[RPBE on rescaled r²SCAN geometries] ruthenium aluminide (space group Pm3̄m), freestanding (111) thin film (t = 0.78 nm), 9 atomic layers, both faces Al-terminated, with 6.5 F atoms/nm² adsorbed in an ordered layer on the top face, 300 K, current along [1-21] (remark: not checked against measurements): ballistic Landauer conductance per unit width at μ − EF = -0.2 eV = 7.15 G₀/nm, ballistic Landauer conductance per unit width at μ − EF = -0.1 eV = 6.13 G₀/nm, ballistic Landauer conductance per unit width at μ − EF = +0.1 eV = 5.95 G₀/nm, ballistic Landauer conductance per unit width at μ − EF = +0.2 eV = 5.94 G₀/nm
[r²SCAN on rescaled PBEsol geometries] cobalt (space group Fm3̄m), freestanding (111) thin film (t = 1 nm), 5 atomic layers, 300 K, current along [1-21] (remark: not checked against measurements; a lower magnetic state may have been missed): G_ball/W = 14.6 G₀/nm, area-normalized ballistic conductance = 1.12 ×10¹⁵ S/m², ratio of ballistic conductance per cross-sectional area to that of the bulk = 0.879, ratio of electrical conductivity to that of the bulk for a common constant relaxation time = 0.872, ratio of majority-spin to total ballistic conductance = 49 %
[r2SCAN] molybdenum (space group Im3̄m), freestanding (110) thin film (t = 1.34 nm), 6 atomic layers, 300 K, current along [001] (remark: not checked against measurements): ballistic Landauer conductance per unit width at μ − EF = -0.2 eV = 23.1 G₀/nm, ballistic Landauer conductance per unit width at μ − EF = -0.1 eV = 23.2 G₀/nm, ballistic Landauer conductance per unit width at μ − EF = +0.1 eV = 24.7 G₀/nm, ballistic Landauer conductance per unit width at μ − EF = +0.2 eV = 26.4 G₀/nm
[r²SCAN on rescaled PBEsol geometries] cobalt aluminide (space group Pm3̄m), freestanding (110) thin film (t = 0.8 nm), 4 atomic layers, with 8.9 H atoms/nm² adsorbed in an ordered layer on the top face, 300 K, current along [001] (remark: not checked against measurements): ballistic Landauer conductance per unit width at μ − EF = -0.2 eV = 8.64 G₀/nm, ballistic Landauer conductance per unit width at μ − EF = -0.1 eV = 8.35 G₀/nm, ballistic Landauer conductance per unit width at μ − EF = +0.1 eV = 6.17 G₀/nm, ballistic Landauer conductance per unit width at μ − EF = +0.2 eV = 5.71 G₀/nm
[r2SCAN] W (space group Im-3m), free-standing 1.83 nm thick (111) film, 20 atomic layers, 300 K, current along [1-21] (remark: not checked against measurements): G_ball/W = 8.76 G₀/nm, area-normalized ballistic conductance = 0.371 ×10¹⁵ S/m², ratio of ballistic conductance per cross-sectional area to that of the bulk = 0.448, ratio of electrical conductivity to that of the bulk for a common constant relaxation time = 0.233
[PBEsol on rescaled r²SCAN geometries] NiSi (space group Pnma), free-standing 1.84 nm thick (010) film, 11 atomic layers, with 3.5 F atoms/nm² adsorbed in an ordered layer on the top face, 300 K, current along [001] (remark: not checked against measurements): ballistic Landauer conductance per unit width at μ − EF = -0.2 eV = 8.94 G₀/nm, ballistic Landauer conductance per unit width at μ − EF = -0.1 eV = 8.55 G₀/nm, ballistic Landauer conductance per unit width at μ − EF = +0.1 eV = 8.03 G₀/nm, ballistic Landauer conductance per unit width at μ − EF = +0.2 eV = 8.07 G₀/nm
[RPBE on rescaled r²SCAN geometries] Ir (space group Fm-3m), free-standing 1.09 nm thick (110) film, 8 atomic layers, with 9.5 O atoms/nm² adsorbed in an ordered layer on the top face, 300 K, current along [1-10] (remark: not checked against measurements): ballistic Landauer conductance per unit width at μ − EF = -0.2 eV = 16.7 G₀/nm, ballistic Landauer conductance per unit width at μ − EF = -0.1 eV = 19.1 G₀/nm, ballistic Landauer conductance per unit width at μ − EF = +0.1 eV = 18.3 G₀/nm, ballistic Landauer conductance per unit width at μ − EF = +0.2 eV = 19.4 G₀/nm
[PBEsol on rescaled r²SCAN geometries] copper dialuminide (space group I4/mcm), freestanding (110) thin film (t = 3.11 nm), 29 atomic layers, both faces Al-terminated and cut 1.35 Å above the next Al layer, 300 K, current along [1-1-1] (remark: not checked against measurements): G_ball/W = 32.9 G₀/nm, area-normalized ballistic conductance = 0.819 ×10¹⁵ S/m², ratio of ballistic conductance per cross-sectional area to that of the bulk = 0.833, ratio of electrical conductivity to that of the bulk for a common constant relaxation time = 0.667
[RPBE on rescaled r²SCAN geometries] molybdenum phosphide (space group P6̄m2), freestanding (101̄0) thin film (t = 1.12 nm), 8 atomic layers, unlike faces with the top one P-terminated, with 9.7 N atoms/nm² adsorbed in an ordered layer on the top face, 300 K, current along [1-210] (remark: not checked against measurements): ballistic Landauer conductance per unit width at μ − EF = -0.2 eV = 9.65 G₀/nm, ballistic Landauer conductance per unit width at μ − EF = -0.1 eV = 9.18 G₀/nm, ballistic Landauer conductance per unit width at μ − EF = +0.1 eV = 8.20 G₀/nm, ballistic Landauer conductance per unit width at μ − EF = +0.2 eV = 7.93 G₀/nm
[RPBE on rescaled r²SCAN geometries] Cu (space group Fm-3m), free-standing 0.62 nm thick (111) film, 3 atomic layers, 300 K, current along [10-1] (remark: not checked against measurements): ballistic Landauer conductance per unit width at μ − EF = -0.2 eV = 9.46 G₀/nm, ballistic Landauer conductance per unit width at μ − EF = -0.1 eV = 9.63 G₀/nm, ballistic Landauer conductance per unit width at μ − EF = +0.1 eV = 10.3 G₀/nm, ballistic Landauer conductance per unit width at μ − EF = +0.2 eV = 10.2 G₀/nm
[RPBE on rescaled r²SCAN geometries] TiN (space group Fm-3m), free-standing 0.64 nm thick (100) film, 3 atomic layers, 300 K, current along [011] (remark: not checked against measurements): ballistic Landauer conductance per unit width at μ − EF = -0.2 eV = 8.96 G₀/nm, ballistic Landauer conductance per unit width at μ − EF = -0.1 eV = 9.42 G₀/nm, ballistic Landauer conductance per unit width at μ − EF = +0.1 eV = 9.92 G₀/nm, ballistic Landauer conductance per unit width at μ − EF = +0.2 eV = 10.2 G₀/nm
[r2SCAN] IrAl (space group Pm3̄m), freestanding (110) thin film (t = 1.06 nm), 5 atomic layers, with 7.9 Cl atoms/nm² adsorbed in an ordered layer on the top face, 300 K, current along [1-10] (remark: not checked against measurements; the adsorbed atoms are so close that they probably repel and overlap): ballistic Landauer conductance per unit width at μ − EF = -0.2 eV = 5.39 G₀/nm, ballistic Landauer conductance per unit width at μ − EF = -0.1 eV = 5.14 G₀/nm, ballistic Landauer conductance per unit width at μ − EF = +0.1 eV = 4.42 G₀/nm, ballistic Landauer conductance per unit width at μ − EF = +0.2 eV = 3.93 G₀/nm
[RPBE on rescaled r²SCAN geometries] nickel monoaluminide (space group Pm3̄m), freestanding (110) thin film (t = 0.61 nm), 3 atomic layers, with 8.6 Cl atoms/nm² adsorbed in an ordered layer on the top face, 300 K, current along [001] (remark: not checked against measurements; the adsorbed atoms are so close that they probably repel and overlap): G_ball/W = 6.23 G₀/nm, area-normalized ballistic conductance = 0.780 ×10¹⁵ S/m², ratio of ballistic conductance per cross-sectional area to that of the bulk = 0.808, ratio of electrical conductivity to that of the bulk for a common constant relaxation time = 0.635, ballistic conductance relative to the clean film along the same crystal direction = 0.675
[r2SCAN] tantalum arsenide (space group I4₁md), freestanding (100) thin film (t = 1.72 nm), 10 atomic layers, 300 K, current along [001] (remark: not checked against measurements; very sensitive to the Fermi level): ballistic Landauer conductance per unit width at μ − EF = -0.2 eV = 3.03 G₀/nm, ballistic Landauer conductance per unit width at μ − EF = -0.1 eV = 2.12 G₀/nm, ballistic Landauer conductance per unit width at μ − EF = +0.1 eV = 1.92 G₀/nm, ballistic Landauer conductance per unit width at μ − EF = +0.2 eV = 3.03 G₀/nm
[r2SCAN] Al3Sc (space group Pm-3m), free-standing 1.84 nm thick (100) film, 9 atomic layers, both faces Al-terminated, 300 K, current along [010] (remark: not checked against measurements): G_ball/W = 11.4 G₀/nm, area-normalized ballistic conductance = 0.479 ×10¹⁵ S/m², ratio of ballistic conductance per cross-sectional area to that of the bulk = 0.825, ratio of electrical conductivity to that of the bulk for a common constant relaxation time = 0.868
[r2SCAN] Ru (space group P63/mmc), free-standing 1.88 nm thick (10-10) film, 16 atomic layers, both faces Ru-terminated and cut 0.78 Å above the next layer, 300 K, current along [1-210] (remark: not checked against measurements; magnetic here, unlike the bulk, perhaps spuriously; functionals differ widely on its moments): G_ball/W = 31.1 G₀/nm, area-normalized ballistic conductance = 1.28 ×10¹⁵ S/m², ratio of ballistic conductance per cross-sectional area to that of the bulk = 0.881, ratio of electrical conductivity to that of the bulk for a common constant relaxation time = 0.712, ratio of majority-spin to total ballistic conductance = 51 %
[PBEsol on rescaled r²SCAN geometries] RhAl (space group Pm-3m), free-standing 0.74 nm thick (100) film, 5 atomic layers, both faces Al-terminated, 300 K, current along [010] (remark: not checked against measurements; functionals differ widely on its moments): G_ball/W = 8.09 G₀/nm, area-normalized ballistic conductance = 0.844 ×10¹⁵ S/m², ratio of ballistic conductance per cross-sectional area to that of the bulk = 1.75, ratio of electrical conductivity to that of the bulk for a common constant relaxation time = 0.916
[RPBE on rescaled r²SCAN geometries] niobium arsenide (space group I4₁md), freestanding (112) thin film (t = 0.68 nm), 6 atomic layers, unlike faces with the top one Nb-terminated, 300 K, current along [1-10] (remark: not checked against measurements; functionals differ widely on its moments; very sensitive to the Fermi level): ballistic Landauer conductance per unit width at μ − EF = -0.2 eV = 1.85 G₀/nm, ballistic Landauer conductance per unit width at μ − EF = -0.1 eV = 1.50 G₀/nm, ballistic Landauer conductance per unit width at μ − EF = +0.1 eV = 1.71 G₀/nm, ballistic Landauer conductance per unit width at μ − EF = +0.2 eV = 2.56 G₀/nm
[r2SCAN] gold (space group Fm3̄m), freestanding (111) thin film (t = 1.91 nm), 8 atomic layers, 300 K, current along [1-21] (remark: not checked against measurements): ballistic Landauer conductance per unit width at μ − EF = -0.2 eV = 20.1 G₀/nm, ballistic Landauer conductance per unit width at μ − EF = -0.1 eV = 20.2 G₀/nm, ballistic Landauer conductance per unit width at μ − EF = +0.1 eV = 21.1 G₀/nm, ballistic Landauer conductance per unit width at μ − EF = +0.2 eV = 21.3 G₀/nm
[RPBE on rescaled r²SCAN geometries] platinum silicide (space group Pnma), freestanding (100) thin film (t = 0.56 nm), 8 atomic layers, both faces Si-terminated and cut 0.96 Å above the next Pt layer, 300 K, current along [010] (remark: not checked against measurements): G_ball/W = 5.64 G₀/nm, area-normalized ballistic conductance = 0.770 ×10¹⁵ S/m², ratio of ballistic conductance per cross-sectional area to that of the bulk = 1.81, ratio of electrical conductivity to that of the bulk for a common constant relaxation time = 1.42
[RPBE on rescaled r²SCAN geometries] titanium disilicide (space group Fddd), freestanding (001) thin film (t = 2.98 nm), with a the shortest axis and c the longest, 14 atomic layers, 300 K, current along [100] (remark: not checked against measurements): ballistic Landauer conductance per unit width at μ − EF = -0.2 eV = 24.6 G₀/nm, ballistic Landauer conductance per unit width at μ − EF = -0.1 eV = 23.0 G₀/nm, ballistic Landauer conductance per unit width at μ − EF = +0.1 eV = 21.7 G₀/nm, ballistic Landauer conductance per unit width at μ − EF = +0.2 eV = 22.3 G₀/nm
[RPBE on rescaled r²SCAN geometries] rhodium (space group Fm3̄m), freestanding (111) thin film (t = 0.66 nm), 3 atomic layers, with 8 F atoms/nm² adsorbed in an ordered layer on the top face, 300 K, current along [10-1] (remark: not checked against measurements): G_ball/W = 13.4 G₀/nm, area-normalized ballistic conductance = 1.55 ×10¹⁵ S/m², ratio of ballistic conductance per cross-sectional area to that of the bulk = 0.686, ratio of electrical conductivity to that of the bulk for a common constant relaxation time = 0.469, ballistic conductance relative to the clean film along the same crystal direction = 0.764
[PBEsol on rescaled r²SCAN geometries] cobalt monosilicide (space group P2₁3), freestanding (100) thin film (t = 0.44 nm), 8 atomic layers, both faces Co/Si-terminated and cut 0.87 Å above the next Co/Si layer, 300 K, current along the less conductive in-plane <100> axis (remark: not checked against measurements; the relaxation wasn't fully converged; functionals differ widely on its moments): ballistic Landauer conductance per unit width at μ − EF = -0.2 eV = 3.19 G₀/nm, ballistic Landauer conductance per unit width at μ − EF = -0.1 eV = 2.31 G₀/nm, ballistic Landauer conductance per unit width at μ − EF = +0.1 eV = 2.19 G₀/nm, ballistic Landauer conductance per unit width at μ − EF = +0.2 eV = 4.07 G₀/nm
[PBEsol + non-self-consistent spin-orbit coupling on rescaled r²SCAN geometries] ruthenium monosilicide (space group Pm3̄m), freestanding (110) thin film (t = 0.62 nm), 3 atomic layers, 300 K, current along [001] (remark: not checked against measurements): G_ball/W = 8.02 G₀/nm, area-normalized ballistic conductance = 1.01 ×10¹⁵ S/m², ratio of ballistic conductance per cross-sectional area to that of the bulk = 2.29, ratio of electrical conductivity to that of the bulk for a common constant relaxation time = 1.28